Simulation summary

G₀W₀@r2SCAN gives the calcium nickel oxide Ca2Ni3O8 in No. 12 (start: r²SCAN) a ΔEg (direct minus fundamental, G0W0 from r²SCAN) of 0.12 eV.